Computed values

MnFeCoGe (F-43m), (110) surface by DFT-r2SCAN -> work function 4.73 eV